Calculated properties

ZrHf3O8 (space group P1, triclinic) by r2SCAN => largest phonon frequency in the Brillouin zone 790 cm-1, highest LO phonon frequency at Γ 790 cm-1, mean phonon frequency 369 cm-1, first-moment Debye temperature 708 K, largest phonon band gap 0 cm-1, zero-point energy (ZPE) 68.6 meV per atom
indium(III) selenide (space group Imm2, orthorhombic) by r2SCAN and r2SCAN+rVV10 => total (electronic + ionic) dielectric constant 12; vs measured: In2Se3 (phase not stated): static permittivity 16.68
Ga2Ba3N4 (space group Pnna, orthorhombic) by r2SCAN (remark: without LO-TO splitting) => highest phonon wavenumber at q = 0 (without LO–TO splitting) 610 cm-1
ZnSO4 (space group Pnma) by r2SCAN => convex hull distance ΔE_hull 0.0 meV per atom, E_coh 4.20 eV/atom, mass density 3.91 g cm⁻³; vs measured: cohesive energy 2389 kJ/mol (enthalpy of atomisation at 298.15 K), density 3.883 g/cm³ (zinkosite, 298 K)
strontium oxychloride (space group P63mc, hexagonal) by r2SCAN and r2SCAN+rVV10 (remark: signs depend on the cell's orientation) => EO coefficient r51 -0.41 pm/V, EO coefficient r33 -0.31 pm/V, EO coefficient r13 -0.17 pm/V
bismuth pentafluoride (space group I4/m, tetragonal) by r2SCAN+rVV10 and r2SCAN => wavenumber of the most intense infrared band 444 cm-1, band strength A of the most intense IR absorption 427 km/mol, IR intensity summed over all modes 1090 km/mol, maximum polar LO phonon wavenumber 627 cm-1
SnSrS3 (space group Pnma, orthorhombic), CB electrons by r2SCAN + spin-orbit coupling (remark: The undoped crystal's own electrons and holes change the coefficient by 10 μV/K or more up to 10¹⁸ per cm³ at 900 K, and the second set's often at heavier doping and lower temperature too. Those values hang on the gap, and on giving electrons and holes the same relaxation time. r2SCAN usually makes a gap too narrow. HSE06 gives these bands a gap of 1.61 eV) => Seebeck coefficient S at room temperature and doping concentration 1e+18 cm⁻³ -525 μV/K, Seebeck coefficient S at room temperature and doping concentration 1e+19 cm⁻³ -329 μV/K, Seebeck coefficient S at room temperature and doping concentration 1e+20 cm⁻³ -151 μV/K, Seebeck coefficient S at room temperature and doping concentration 1e+21 cm⁻³ -35 μV/K
Rh2CrTe4 (space group C2/m, monoclinic) by r2SCAN => E_f -0.4 eV/atom